First-principles data

r2SCAN and r2SCAN+rVV10 run on thallium hexachloroplatinate in Fm-3m finished: highest infrared-active longitudinal optical mode frequency = 341 cm^-1
r2SCAN and r2SCAN+rVV10 run on Ba3InSe4Br in I4/mcm finished: highest infrared-active longitudinal optical mode frequency = 257 cm^-1
r2SCAN and r2SCAN+rVV10 run on Ag2GeTe2S in Cmc21 finished: highest infrared-active longitudinal optical mode frequency = 337 cm^-1
DFT-r2SCAN run on Ca2Sn3O8 in P63mc finished: highest infrared-active longitudinal optical mode frequency = 662 cm^-1
r2SCAN and r2SCAN+rVV10 run on BiSb3Te6 in Cm finished: highest infrared-active longitudinal optical mode frequency = 168 cm^-1
DFT-r2SCAN run on PtSnSe in Pca21 finished: highest infrared-active longitudinal optical mode frequency = 218 cm^-1
r2SCAN and HSE06 run on Sr4AlRuO8 in Cmmm finished: highest infrared-active longitudinal optical mode frequency = 755 cm^-1
r2SCAN+U and HSE06 run on NiCoV4O12 in P1 finished: highest infrared-active longitudinal optical mode frequency = 1039 cm^-1
r2SCAN+U and HSE06 run on Bi2NiPtO6 in R3 finished: highest infrared-active longitudinal optical mode frequency = 632 cm^-1
r2SCAN and r2SCAN+rVV10 run on Sr3SiO in Pnma finished: highest infrared-active longitudinal optical mode frequency = 374 cm^-1
DFT-r2SCAN run on PrEr3S6 in P21/m finished: highest infrared-active longitudinal optical mode frequency = 352 cm^-1
DFT-r2SCAN run on Sc2TiO5 in Cmcm finished: highest infrared-active longitudinal optical mode frequency = 861 cm^-1
r2SCAN+U and HSE06 run on kröhnkite-type Na2Fe(SO4)2·2H2O finished: highest infrared-active longitudinal optical mode frequency = 3427 cm^-1
r2SCAN+U and HSE06 run on Na5MnO4 in Pmn21 finished: highest infrared-active longitudinal optical mode frequency = 634 cm^-1
r2SCAN+U and PBEsol+U run on plutonium(III) oxysulfide in P-3m1 finished: highest infrared-active longitudinal optical mode frequency = 512 cm^-1
r2SCAN and r2SCAN+rVV10 run on chalcopyrite lithium aluminum telluride finished: highest infrared-active longitudinal optical mode frequency = 359 cm^-1
DFT-r2SCAN run on Ba3Nb2O2(PO4)4 in P-1 finished: highest infrared-active longitudinal optical mode frequency = 1185 cm^-1
r2SCAN and HSE06 run on BiMg2ZrO6 in R3 finished: highest infrared-active longitudinal optical mode frequency = 670 cm^-1
r2SCAN+U and HSE06 run on MgMn3CrO8 in Cm finished: highest infrared-active longitudinal optical mode frequency = 717 cm^-1
r2SCAN and PBEsol+U run on LaMnN2 in Pmmn finished: highest infrared-active longitudinal optical mode frequency = 679 cm^-1
r2SCAN and r2SCAN+rVV10 run on CuGa4AlTe8 in P-42m finished: highest infrared-active longitudinal optical mode frequency = 323 cm^-1
r2SCAN and HSE06 run on urusovite CuAlO(AsO4) finished: highest infrared-active longitudinal optical mode frequency = 1019 cm^-1
DFT-r2SCAN run on Ca2Pd3O8 in C2/m finished: highest infrared-active longitudinal optical mode frequency = 666 cm^-1
DFT-r2SCAN run on CdZnO2 in Pmn21 finished: highest infrared-active longitudinal optical mode frequency = 539 cm^-1
DFT-r2SCAN run on Na3Ca3AlP4 in P63mc finished: highest infrared-active longitudinal optical mode frequency = 435 cm^-1
r2SCAN and HSE06 run on Cr2OSe in P21/m finished: highest infrared-active longitudinal optical mode frequency = 601 cm^-1
DFT-r2SCAN run on GaF2 in C2/c finished: highest infrared-active longitudinal optical mode frequency = 581 cm^-1
r2SCAN+U and HSE06 run on nickel antimonate in P42/mnm finished: highest infrared-active longitudinal optical mode frequency = 792 cm^-1
r2SCAN and r2SCAN+rVV10 run on silicon phosphide in C2/m finished: highest infrared-active longitudinal optical mode frequency = 547 cm^-1
DFT-r2SCAN run on Sr3ScRhO6 in R-3c finished: highest infrared-active longitudinal optical mode frequency = 639 cm^-1
r2SCAN and r2SCAN+rVV10 run on Ca4Bi2Te in I-42d finished: highest infrared-active longitudinal optical mode frequency = 200 cm^-1
DFT-r2SCAN run on HZO in I41md finished: highest infrared-active longitudinal optical mode frequency = 738 cm^-1